Simulation summary

tetragonal SnO (P4/nmm, no. 129), migration of the As interstitial, 1- charge state | HSE06 | migration energy barrier E_m parallel to the (0 0 1) plane 0.97 eV
bulk 2H-MoS2 (P6_3/mmc, no. 194), migration of the F interstitial, 1- charge state | r2SCAN (remark: r2SCAN's barrier changed by -0.11 eV from the smaller supercell to the larger, so it may not be converged in the cell's size) | migration energy barrier E_m parallel to the (0 0 1) plane 1.12 eV | three-dimensional diffusion barrier (upper limit) 3.54 eV
ordered In0.25Al0.75P (P-43m, no. 215), migration of the Al interstitial, ion charge: 3, path: the easiest | HSE06 on a learned potential's paths | migration energy 1.73 eV
GaZnAgSe3 (Cm, no. 8), Ag vacancy (V_Ag) diffusion, ion charge: 1, path: the easiest | HSE06 on a learned potential's paths | migration energy 0.65 eV
Ga2O3, S migration by the interstitial mechanism, β-phase, charge +2 | RPA+ on HSE06's orbitals (remark: this method missed its lab check) | migration energy along the [0 1 0] direction 0.85 eV
Ge, Sb migration by the interstitial mechanism, diamond-cubic, charge +1 | RPA+ on r²SCAN's orbitals | migration energy for three-dimensional diffusion 0.81 eV
4H-SiC, vacancy-mediated S diffusion on the Si sublattice, 1+ charge state, unpaired electrons: 1 | RPA+ on HSE06's orbitals (remark: The program warned of lost_moment; this method missed its lab check) | energy barrier for diffusion within the (0 0 1) plane 6.19 eV
Si2N2O (Cmc21), Ag migration by the interstitial mechanism, orthorhombic, charge 0, unpaired electrons: 1 | r2SCAN | migration energy along [0 0 1] 0.48 eV